First-principles data

* short-circuited Pt/BaTiO3/Pt heterostructure (tetragonal P4mm film, all layers (001)-oriented), N = 17 cation planes, BaO-terminated, fcc Pt with the film's in-plane lattice constant, sharp-interface single-domain model, Ca on all terminal cation sites of the top interface, P oriented from the top interface toward the bottom: r²SCAN+rVV10 (remark: not checked against measurements) out-of-plane zero-field polarization of the structure at the film center 36.8 μC/cm², D at the film center 37.1 μC/cm², out-of-plane strain εzz in the middle of the film (vs. bulk at the same in-plane lattice constants) 0.3 %, avg. out-of-plane polar cation–anion offset (bulk) 0.14 angstrom
* zero-bias (short-circuit) capacitor with Rh(110) contacts on both sides of a P21/c ZrO2(001) layer, 8 cation planes, same lattice as the polar phase, twofold axis a lying along the polar phase's long axis, fcc Rh electrodes strained onto the film, abrupt monodomain: r²SCAN+rVV10 (remark: not checked against measurements) zero-field OOP polarization of the mid-film geometry (ref. cubic fluorite) 0.0 μC/cm², D at the film center 0.0 μC/cm², out-of-plane strain εzz in the middle of the film (vs. bulk at the same in-plane lattice constants) 0.5 %
* a shorted capacitor of tetragonal (P4mm) BaTiO3 (001) between Fe(001) electrodes, 16 cation planes thick, ending in TiO2 below and BaO above, bcc Fe strained to fit the film, abrupt single-domain model, polarized away from the top interface, reached by spontaneous reversal from the opposite polarity: r²SCAN+rVV10 (remark: not checked against measurements; carriers spilled into the film in r2SCAN+rVV10, so barriers and fields reflect a pinned band edge, not the interface) out-of-plane zero-field polarization of the structure at the film center 32.7 μC/cm², D at the film center 32.7 μC/cm²
* CoAl(001)/PbZr0.5Ti0.5O3(001)/CoAl(001) capacitor (P4mm film, Co-terminated electrodes) under short-circuit boundary conditions, 16 cation planes thick, ending in (Zr,Ti)O2 below and PbO above, ordered alloy, CsCl-type CoAl strained to fit the film, abrupt single-domain model, polarized away from the top interface: r²SCAN+rVV10 (remark: not checked against measurements; a band edge is near the Fermi level in r2SCAN+rVV10, so carriers may spill into the film) out-of-plane zero-field polarization of the structure at the film center 74.1 μC/cm²